Simulation summary

Task: estimate the r2SCAN+rVV10 result for Ac2Rh (R-3m).
Answer: width of the energy range where the principal components of Re ε differ in sign 0.00 eV and absorptive part ε2 of the interband dielectric function averaged from 800 to 2500 nm 23

Task: estimate the r²SCAN result for Y3Cu4Si4 (Immm).
Answer: 4d orbital population per Y atom (occupied states) 2.2, centre of gravity of the occupied Y 4d states with respect to the Fermi energy -2.47 eV, 3d orbital population per Cu atom (occupied states) 9.7, centre of gravity of the occupied Cu 3d states with respect to the Fermi energy -3.65 eV, 3p orbital population per Si atom (occupied states) 3.3 and centre of gravity of the occupied Si 3p states with respect to the Fermi energy -2.99 eV